Compound  Symmetry  Functional  Volume [Å³ per atom]
Lu8Hf3Se18  C2  r2SCAN+D4  26.6
Hf5Ge3B  P63/mcm  DFT-PBEsol  16.9